DFT results

With r²SCAN, we obtain for a (001)-oriented surface of copper nickel silicide Cu$_2$NiSi (space group P2$_1$/m) (non-spin-polarized) a surface energy γ of 1.3 J/m^2.

Calculations on Na$_3$Dy$_4$BiCu$_{24}$O$_{32}$ (space group Im$\bar{3}$) with r²SCAN+U yield a mass density of 7.11 g cm⁻³, a decomposition energy ΔE$_d$ (compound minus competing phases) of 43 meV per atom and a total density of states (TDOS) at E$_F$ of 0.14 per eV per atom.

Calculations on ThCN (space group C2/m) with r²SCAN yield an enthalpy of formation of -1.1 eV atom⁻¹.

With r²SCAN+rVV10, we obtain for the lanthanum aluminum sulfide LaAlS$_3$ (space group C2/c) a mass density of 3.54 g cm⁻³, a decomposition energy ΔE$_d$ (compound minus competing phases) of 61 meV per atom and a crystal binding energy relative to isolated atoms of 5.32 eV atom⁻¹.

With r²SCANh, we obtain for the strontium palladium selenide Sr$_2$PdSe (space group R$\bar{3}$m) a total magnetic moment per atom of 0.0 μ_B/atom.

Calculations on Sc3ZrP4 (space group Pm-3m) with r²SCAN+rVV10 yield a modulus of rigidity (G) of 80 GPa and a Young's modulus of elasticity of 195 GPa.

Calculations on a (001)-oriented surface of sodium cadmium aluminum phosphide NaCdAlP$_2$ (space group P2/m) with r²SCAN yield an E$_{vac}$ − E$_{VBM}$ of 2.5 eV.

Calculations on a (100)-oriented surface of Al$_2$CO (space group Pna2$_1$) with r²SCAN yield a surface energy γ of 1.9 J/m^2.

Calculations on B$_3$ON$_2$F (space group P2$_1$2$_1$2$_1$) with HSE06 yield a theoretical band gap of 6.0 eV.

With r²SCAN+rVV10, we obtain for K$_3$SnBS$_5$ (space group Cm) a theoretical band gap of 2.6 eV.

With r²SCAN, we obtain for a (11$\bar{1}$)-oriented surface of Ni-Rh-Bi compound NiRh$_2$Bi$_6$ (space group P2$_1$/c) (non-spin-polarized) a vacuum work function of 4.1 eV.

With r²SCAN, we obtain for a (100)-oriented surface of Th$_2$GeSe (space group I4$_1$/amd) a molecular H$_2$ adsorption energy (DFT, r2SCAN) of -0.22 eV.

Calculations on a neutral O-site vacancy in nickel aluminum oxide NiAl$_2$O$_4$ (space group Imma) (O-rich regime) with r²SCAN+U yield an energy of formation of 6.5 eV.

Calculations on a (001)-oriented surface of Hf$_2$Ta$_4$Rh$_5$Ir$_2$Sb$_7$ (space group C2) with r²SCAN (remark: may be polar) yield a surface energy γ of 1.6 J/m^2.

Calculations on the nickel iron oxide Ni$_{13}$FeO$_{14}$ (space group C2/m) with r²SCAN+U yield an enthalpy of formation of -1.2 eV atom⁻¹.

With r²SCAN, we obtain for a (10$\bar{1}$1)-oriented surface of palladium indium boride Pd$_8$InB (space group R$\bar{3}$) a vacuum work function of 4.5 eV.

With r²SCANh, we obtain for rock-salt ZnO a theoretical band gap of 2.5 eV. In the lab, ZnO (wurtzite, P63mc) shows a band gap of 3.4 eV (300 K).

With r²SCAN+U, we obtain for Ba$_4$Mn$_4$CrO$_4$(SO$_4$)$_7$ (space group P3) (remark: the magnetic order is undecided) a max. atomic moment of 4.30 μ_B, a J$_s$ of 0.00 T and an E(lowest non-FM order) − E(FM) of -1 meV per magnetic atom.

Calculations on LiCa$_2$Mg$_{12}$Ni$_4$AlO$_{20}$ (space group P$\bar{1}$) with r²SCAN+U+rVV10 yield a lowest hole effective mass in any crystal direction of 0.99 m_e, a highest hole effective mass in any crystal direction of 37.71 m_e, a depth of the highest opposite-spin valence state below the valence band maximum of 0.03 eV and a vertical energy spacing from the valence band edge to the next band below of 0.20 eV.

With r²SCAN, we obtain for a (210)-oriented surface of hafnium nickel phosphide HfNiP (space group Pnma) (non-spin-polarized) a surface energy γ of 1.6 J/m^2.

With r²SCAN, we obtain for the rubidium strontium titanium oxide Rb$_2$SrTi$_2$O$_6$ (space group I4/mmm) a mass density of 4.44 g cm⁻³, a decomposition energy ΔE$_d$ (compound minus competing phases) of 62 meV per atom and a crystal binding energy relative to isolated atoms of 5.64 eV atom⁻¹.

With r²SCAN, we obtain for the (111) surface of Pd13Si2 (space group P-1) a surface energy γ of 1.5 J/m^2.

Calculations on a (121)-oriented surface of K$_4$Ba$_8$SbAs$_3$O$_4$ (space group Pm) with band alignment in G0W0 (on r²SCAN's bands) yield a G0W0 ionization potential of 2.64 eV and an electron affinity from one-shot GW of 1.00 eV.

With r²SCAN, we obtain for the nickel platinum boride Ni$_2$PtB$_3$ (space group Cmcm) a compression modulus of 271 GPa.

With r²SCAN, we obtain for the iron rhodium iridium germanide FeRhIrGe (space group I$\bar{4}$m2) a mass density of 12.90 g cm⁻³, a decomposition energy ΔE$_d$ (compound minus competing phases) of 87 meV per atom, a crystal binding energy relative to isolated atoms of 5.57 eV atom⁻¹ and a total density of states (TDOS) at E$_F$ of 0.26 per eV per atom.

Calculations on AlTcN2 (space group C2) with r²SCAN yield an enthalpy of formation of -0.5 eV atom⁻¹.

With r²SCAN+rVV10, we obtain for K$_2$MgNb$_2$O$_4$F$_6$ (space group Fmm2) a total magnetic moment per atom of 0.0 μ_B/atom.

Calculations on the chromium rhodium telluride CrRh$_2$Te$_4$ (space group C2/m) with r²SCAN yield a volume per atom of 23 Å3/atom.

Calculations on the Sc-Ni compound Sc$_5$Ni$_3$ (space group P4/ncc) with r²SCAN yield a modulus of rigidity (G) of 24 GPa and a Young's modulus of elasticity of 66 GPa.

Calculations on a (0001)-oriented surface of CoSn-type NiIn with r²SCAN yield a molecular H$_2$S adsorption energy (DFT, r2SCAN) of -0.60 eV.

Calculations on the cesium magnesium iodide Cs$_4$MgI$_6$ (space group R$\bar{3}$c) with r²SCAN yield a volume per atom of 50 Å3/atom.

Calculations on C40 CrSi$_2$ (space group P6$_2$22) with r²SCAN yield a total magnetic moment per atom of 0.0 μ_B/atom.